Mg2Zn3SSe4 (space group Imm2), (100) surface, 8.0 Å film
functional: r2SCAN+D3(BJ)
CBM depth below vacuum: 3.42 eV

BSe (space group P-3m1), 2D sheet, 3-layer
functional: LDA
CBM depth below vacuum: 3.03 eV

Bi2Se2Te (space group Immm), (010) surface plane, d_slab = 8.7 Å
functional: HSE06
CBM depth below vacuum: 4.84 eV

MgZn2F6 (space group P-31m), (10-10) surface plane, d_slab = 17.7 Å
functional: r2SCAN
CBM depth below vacuum: 2.88 eV

PbCd3Se2Te2 (space group Amm2), (010) surface plane, d_slab = 5.0 Å
functional: PBEsol
ionization potential: 5.13 eV

Sc5Pd4Zn (space group P4/mmm)
functional: BEEF-vdW
near-Fermi-level density of states (DOS, window half-width ≈ 0.2 eV): 0.784 states/eV per atom

MgLa3O (space group Pm-3m), neutral Mg monovacancy, 40-site supercell
functional: r2SCAN
average outward breathing displacement of the defect's nearest neighbours: 0.009 angstrom
maximum atomic displacement in the host lattice: 0.012 angstrom

ordered Mg0.2Cd0.8S0.6Se0.4 (space group P1), neutral Se monovacancy (next to 3 Cd and 1 Mg), 30-site supercell
functional: HSE06
computed largest energy gap near the Fermi level: 2.410 eV
computed electronic gap between occupied and empty levels: 2.410 eV

Ag2In2GeO6 (space group C2/m), substitutional F on the O site (4-fold site), 1-in-18 replacement
functional: PBEsol
substitutional energy: -0.41 eV

CuSbS2 (space group C2/c), (110) surface, 4.9 Å film
functional: LDA
remark: doubtful: it includes the strain energy of another functional's geometry
surface energy γ: 0.29 J/m²

PbHfO3 (space group R-3), (11-20) surface plane, d_slab = 8.5 Å
functional: HSE06
CBM depth below vacuum: 2.35 eV

BaGa3 (space group P63/mmc), (10-11) surface plane, d_slab = 14.5 Å
functional: HSE06
WF: 3.55 eV

Ba2CoB2O6 (space group C2/m), (100) surface plane, d_slab = 12.5 Å
functional: HSE06
remark: not the ground state
computed band gap: 3.94 eV

TaTe2H (space group R3m), substitutional Br on the Te site (site 2 of 2), 1-in-32 replacement
functional: r2SCAN+D3(BJ)
remark: doubtful
substitutional energy: 0.53 eV

HfS2Cl2 (space group C2/m)
functional: rev-vdW-DF2
remark: doubtful
hole effective mass (harmonic mean over directions): 2.095 m₀

NbRhPtPd (space group I-4m2), neutral Rh on the Nb site, supercell size: 32 atoms, reference: pure elements
functional: PBEsol
formation energy: 2.13 eV